Computed values

formula & symmetry & system & method & remark & surface energy γ [J/m2] \\
\hline
CaMgF4 & C2/c & (001) surface, 7.8 Å film & DFT-PBEsol & - & 0.63 \\
V2GaC(11-20) & R3m, rhombohedral & t_film = 8.7 Å & DFT-r2SCAN & doubtful: it includes the strain energy of another functional's geometry & 2.79 \\